DFT results

Within r²SCAN+rVV10, a free-standing (101) film of 6 cation layers cut from anatase (I41/amd) TiO2 (2×1 cell, bare, doped with 1 Al for Ti and 1 interstitial H per 39 Å² cell, dopants in the middle layers) (remark: not checked against measurements) is found to have a mean doping-induced bond-vector change in cation layer 1 from the surface, averaged over both faces of 0.01 angstrom, a mean doping-induced bond-vector change in cation layer 2 from the surface, averaged over both faces of 0.03 angstrom and a mean doping-induced bond-vector change in cation layer 3 from the surface, averaged over both faces of 0.10 angstrom.
Within r²SCAN+rVV10, a freestanding (-111)-oriented monoclinic ZrO2 (P21/c) thin film with a thickness of 6 cation layers (with 2 H2O taken up on each face, doped with 1 Ti for Zr per 44 Å² cell, dopants in the second cation layer) (remark: not checked against measurements) is found to have a mean bond-vector displacement upon doping in cation plane 1 from the face nearest the dopants of 0.04 angstrom, a mean bond-vector displacement upon doping in cation plane 2 from the face nearest the dopants of 0.08 angstrom, a mean bond-vector displacement upon doping in cation plane 3 from the face nearest the dopants of 0.03 angstrom, a mean bond-vector displacement upon doping in cation plane 4 from the face nearest the dopants of 0.01 angstrom, a mean bond-vector displacement upon doping in cation plane 5 from the face nearest the dopants of 0.01 angstrom and a mean bond-vector displacement upon doping in cation plane 6 from the face nearest the dopants of 0.00 angstrom.
Within r²SCAN+rVV10, a slab model of the tetragonal ZrO2 (101) surface (P42/nmc, free-standing, 6 cation layers) (1 Al on Zr sites and 1 F on O sites per 45 Å² cell, second cation layer from the surface, unterminated, Miller indices referred to a 3.6 × 3.6 × 5.2 Å cell) (remark: not checked against measurements) is found to have a mean bond-vector displacement upon doping in cation plane 1 from the face nearest the dopants of 0.47 angstrom, a mean bond-vector displacement upon doping in cation plane 2 from the face nearest the dopants of 0.29 angstrom, a mean bond-vector displacement upon doping in cation plane 3 from the face nearest the dopants of 0.12 angstrom, a mean bond-vector displacement upon doping in cation plane 4 from the face nearest the dopants of 0.04 angstrom, a mean bond-vector displacement upon doping in cation plane 5 from the face nearest the dopants of 0.02 angstrom and a mean bond-vector displacement upon doping in cation plane 6 from the face nearest the dopants of 0.02 angstrom.
Within r²SCAN+rVV10, a free-standing (001) film of 6 cation layers cut from monoclinic (P21/c) ZrO2 (2×1 cell, bare, doped with 1 Si for Zr per 54 Å² cell, dopants in the second cation layer) (remark: not checked against measurements) is found to have a mean bond-vector displacement upon doping in cation plane 1 from the face nearest the dopants of 0.53 angstrom, a mean bond-vector displacement upon doping in cation plane 2 from the face nearest the dopants of 0.55 angstrom, a mean bond-vector displacement upon doping in cation plane 3 from the face nearest the dopants of 0.16 angstrom, a mean bond-vector displacement upon doping in cation plane 4 from the face nearest the dopants of 0.06 angstrom, a mean bond-vector displacement upon doping in cation plane 5 from the face nearest the dopants of 0.03 angstrom and a mean bond-vector displacement upon doping in cation plane 6 from the face nearest the dopants of 0.02 angstrom.
Within r²SCAN+rVV10, a slab model of the tetragonal HfO2 (101) surface (P42/nmc, free-standing, 6 cation layers) (a × b × c = 3.6 × 3.6 × 5.2 Å for indexing, unterminated, 1 La_Hf and 1 H_i in a 45 Å² surface cell, dopants in the surface-most cation layer) (remark: not checked against measurements; the doped film is only metastable) is found to have a mean bond-vector displacement upon doping in cation plane 1 from the face nearest the dopants of 0.36 angstrom, a mean bond-vector displacement upon doping in cation plane 2 from the face nearest the dopants of 0.12 angstrom, a mean bond-vector displacement upon doping in cation plane 3 from the face nearest the dopants of 0.05 angstrom, a mean bond-vector displacement upon doping in cation plane 4 from the face nearest the dopants of 0.02 angstrom, a mean bond-vector displacement upon doping in cation plane 5 from the face nearest the dopants of 0.01 angstrom and a mean bond-vector displacement upon doping in cation plane 6 from the face nearest the dopants of 0.01 angstrom.
Within r²SCAN+rVV10, a freestanding (-111)-oriented monoclinic ZrO2 (P21/c) thin film with a thickness of 6 cation layers (2 Zr of the outermost cation layer replaced by In, with 1 O vacancy, per 44 Å² cell, no adsorbates) (remark: not checked against measurements) is found to have a mean bond-vector displacement upon doping in cation plane 1 from the face nearest the dopants of 0.39 angstrom, a mean bond-vector displacement upon doping in cation plane 2 from the face nearest the dopants of 0.08 angstrom, a mean bond-vector displacement upon doping in cation plane 3 from the face nearest the dopants of 0.03 angstrom, a mean bond-vector displacement upon doping in cation plane 4 from the face nearest the dopants of 0.01 angstrom, a mean bond-vector displacement upon doping in cation plane 5 from the face nearest the dopants of 0.01 angstrom and a mean bond-vector displacement upon doping in cation plane 6 from the face nearest the dopants of 0.01 angstrom.
Within r²SCAN+rVV10, a freestanding (001)-oriented monoclinic HfO2 (P21/c) thin film with a thickness of 6 cation layers (2 × 1 lateral supercell, no passivation, Y_Hf ×2 and V_O ×1 per 53 Å² cell, dopants in the mid-slab layers) (remark: not checked against measurements; the doped film is only metastable) is found to have a mean doping-induced bond-vector change in cation layer 1 from the surface, averaged over both faces of 0.05 angstrom, a mean doping-induced bond-vector change in cation layer 2 from the surface, averaged over both faces of 0.10 angstrom and a mean doping-induced bond-vector change in cation layer 3 from the surface, averaged over both faces of 0.28 angstrom.
a Pca2_1 ZrO2 (010) slab in vacuum (6 cation layers) (P ∥ c, bare 2×1 slab cell, 1 Sr-for-Zr substitution(s) and 1 O vacancy per 54 Å², dopants mid-film) was studied in r²SCAN+rVV10 (remark: not checked against measurements), where its mean doping-induced bond-vector change in cation layer 1 from the surface, averaged over both faces equals 0.20 angstrom, its mean doping-induced bond-vector change in cation layer 2 from the surface, averaged over both faces equals 0.42 angstrom and its mean doping-induced bond-vector change in cation layer 3 from the surface, averaged over both faces equals 0.42 angstrom.
a freestanding (001)-oriented monoclinic ZrO2 (P21/c) thin film with a thickness of 6 cation layers (2×1 surface cell, unpassivated surfaces, 1 Ta_Zr and 1 N_O co-doping per 54 Å² supercell, dopants in the next-to-outermost cation layer) was studied in r²SCAN+rVV10 (remark: not checked against measurements), where its mean bond-vector displacement upon doping in cation plane 1 from the face nearest the dopants equals 0.22 angstrom, its mean bond-vector displacement upon doping in cation plane 2 from the face nearest the dopants equals 0.25 angstrom, its mean bond-vector displacement upon doping in cation plane 3 from the face nearest the dopants equals 0.09 angstrom, its mean bond-vector displacement upon doping in cation plane 4 from the face nearest the dopants equals 0.03 angstrom, its mean bond-vector displacement upon doping in cation plane 5 from the face nearest the dopants equals 0.02 angstrom and its mean bond-vector displacement upon doping in cation plane 6 from the face nearest the dopants equals 0.01 angstrom.
a free-standing (110) film of 6 cation layers cut from rutile (P42/mnm) SnO2 (2×1 cell, bare, doped with 2 N for O and 1 O vacancy per 43 Å² cell, dopants in the outermost cation layer) was studied in r²SCAN+rVV10 (remark: not checked against measurements), where its mean bond-vector displacement upon doping in cation plane 1 from the face nearest the dopants equals 0.41 angstrom, its mean bond-vector displacement upon doping in cation plane 2 from the face nearest the dopants equals 0.06 angstrom, its mean bond-vector displacement upon doping in cation plane 3 from the face nearest the dopants equals 0.03 angstrom, its mean bond-vector displacement upon doping in cation plane 4 from the face nearest the dopants equals 0.01 angstrom, its mean bond-vector displacement upon doping in cation plane 5 from the face nearest the dopants equals 0.01 angstrom and its mean bond-vector displacement upon doping in cation plane 6 from the face nearest the dopants equals 0.01 angstrom.
Within r²SCAN+rVV10, a Pca2_1 ZrO2 (001) slab in vacuum (6 cation layers) (polar axis c, 1×2 cell, with 2 × (OH⁻ added on the positive face and H⁺ added on the negative face), doped with 2 N for O and 1 O vacancy per 53 Å² cell, dopants in the outermost cation layer at the polarization's positive face) (remark: not checked against measurements; includes a lasting rearrangement of the host) is found to have a mean bond-vector displacement upon doping in cation plane 1, counted from the positive polarization face of 0.76 angstrom, a mean bond-vector displacement upon doping in cation plane 2, counted from the positive polarization face of 0.56 angstrom, a mean bond-vector displacement upon doping in cation plane 3, counted from the positive polarization face of 0.25 angstrom, a mean bond-vector displacement upon doping in cation plane 4, counted from the positive polarization face of 0.14 angstrom, a mean bond-vector displacement upon doping in cation plane 5, counted from the positive polarization face of 0.08 angstrom and a mean bond-vector displacement upon doping in cation plane 6, counted from the positive polarization face of 0.03 angstrom.
Within r²SCAN+rVV10, a Pca2_1 ZrO2 (111) slab in vacuum (6 cation layers) (polarization along c, 1×2 surface cell, positive and negative polar surfaces bearing 2 OH⁻ and 2 H⁺ respectively, La-doped (2 on Zr sites, with 1 O vacancy, per 92 Å² cell), dopants in the surface cation layer on the negative side) (remark: not checked against measurements; includes a lasting rearrangement of the host) is found to have a mean bond-vector displacement upon doping in cation plane 1, counted from the positive polarization face of 0.00 angstrom, a mean bond-vector displacement upon doping in cation plane 2, counted from the positive polarization face of 0.00 angstrom, a mean bond-vector displacement upon doping in cation plane 3, counted from the positive polarization face of 0.01 angstrom, a mean bond-vector displacement upon doping in cation plane 4, counted from the positive polarization face of 0.02 angstrom, a mean bond-vector displacement upon doping in cation plane 5, counted from the positive polarization face of 0.10 angstrom and a mean bond-vector displacement upon doping in cation plane 6, counted from the positive polarization face of 0.47 angstrom.
Within r²SCAN+rVV10, a Pca2_1 Hf0.5Zr0.5O2 (001) slab in vacuum (6 cation layers) (polar c axis, alternate Hf and Zr layers, 1 × 2 in-plane cell, OH⁻/H⁺ passivation (2 of each, OH⁻ on the positive face, H⁺ on the negative face), 2 Sc-for-Hf substitution and 1 O vacancy per 53 Å² cell, dopants in the outermost cation plane at the positive face) (remark: not checked against measurements; includes a lasting rearrangement of the host) is found to have a mean bond-vector displacement upon doping in cation plane 1, counted from the positive polarization face of 0.47 angstrom, a mean bond-vector displacement upon doping in cation plane 2, counted from the positive polarization face of 0.14 angstrom, a mean bond-vector displacement upon doping in cation plane 3, counted from the positive polarization face of 0.06 angstrom, a mean bond-vector displacement upon doping in cation plane 4, counted from the positive polarization face of 0.02 angstrom, a mean bond-vector displacement upon doping in cation plane 5, counted from the positive polarization face of 0.01 angstrom and a mean bond-vector displacement upon doping in cation plane 6, counted from the positive polarization face of 0.00 angstrom.
a free-standing (101) film of 6 cation layers cut from tetragonal (P42/nmc) Hf0.5Zr0.5O2 (indexed on a 3.6 × 3.6 × 5.2 Å cell, Hf and Zr in alternate planes, bare, doped with 2 La for Hf and 1 O vacancy per 45 Å² cell, dopants in the second cation layer) was studied in r²SCAN+rVV10 (remark: not checked against measurements; the doped film is only metastable), where its mean bond-vector displacement upon doping in cation plane 1 from the face nearest the dopants equals 0.53 angstrom, its mean bond-vector displacement upon doping in cation plane 2 from the face nearest the dopants equals 0.42 angstrom, its mean bond-vector displacement upon doping in cation plane 3 from the face nearest the dopants equals 0.17 angstrom, its mean bond-vector displacement upon doping in cation plane 4 from the face nearest the dopants equals 0.08 angstrom, its mean bond-vector displacement upon doping in cation plane 5 from the face nearest the dopants equals 0.04 angstrom and its mean bond-vector displacement upon doping in cation plane 6 from the face nearest the dopants equals 0.03 angstrom.
a Pca2_1 ZrO2 (001) slab in vacuum (6 cation layers) (polarization along c, 1×2 surface cell, positive and negative polar surfaces bearing 2 OH⁻ and 2 H⁺ respectively, Nd-doped (2 on Zr sites, with 1 O vacancy, per 53 Å² cell), dopants in the surface cation layer on the negative side) was studied in r²SCAN+rVV10 (remark: not checked against measurements), where its mean bond-vector displacement upon doping in cation plane 1, counted from the positive polarization face equals 0.00 angstrom, its mean bond-vector displacement upon doping in cation plane 2, counted from the positive polarization face equals 0.01 angstrom, its mean bond-vector displacement upon doping in cation plane 3, counted from the positive polarization face equals 0.02 angstrom, its mean bond-vector displacement upon doping in cation plane 4, counted from the positive polarization face equals 0.07 angstrom, its mean bond-vector displacement upon doping in cation plane 5, counted from the positive polarization face equals 0.29 angstrom and its mean bond-vector displacement upon doping in cation plane 6, counted from the positive polarization face equals 0.98 angstrom.
Within r²SCAN+rVV10, a free-standing (101) film of 6 cation layers cut from tetragonal (P42/nmc) ZrO2 (indexed on a 3.6 × 3.6 × 5.2 Å cell, with 2 H2O taken up on each face, doped with 2 Y for Zr and 1 O vacancy per 45 Å² cell, dopants in the middle layers) (remark: not checked against measurements) is found to have a mean doping-induced bond-vector change in cation layer 1 from the surface, averaged over both faces of 0.08 angstrom, a mean doping-induced bond-vector change in cation layer 2 from the surface, averaged over both faces of 0.25 angstrom and a mean doping-induced bond-vector change in cation layer 3 from the surface, averaged over both faces of 0.23 angstrom.